Calculated properties

With PET-OMAD-S (machine-learned potential), we obtain for SnCdSe₂ (space group #166) a formation energy of -0.5 eV per atom.
Calculations on RhPtNiAl₃ (space group #99) with PW91 (remark: doubtful: it includes the strain energy of another functional's geometry) yield a formation energy of -0.9 eV per atom.
With PET-OMAD-S (machine-learned potential), we obtain for YAuSn (space group #186) a formation energy of -0.9 eV per atom.
With PBE+rVV10L, we obtain for TaNbN2 (space group Pmm2) a formation energy of -1.2 eV per atom.
Calculations on BiH₃ (space group #221) with PET-OMat-S (machine-learned potential) yield a formation energy of 0.5 eV per atom.
With DFT (PBEsol), we obtain for Cu₂InGaO₄ (space group #166) a formation energy of -1.2 eV per atom.
With DFT (PBE), we obtain for HfNiGe (space group #216) a formation energy of -0.7 eV per atom.
Calculations on Nb₄CN₂ (space group #139) with PET-MAD-S 1.6 (machine-learned potential) yield a formation energy of -1.0 eV per atom.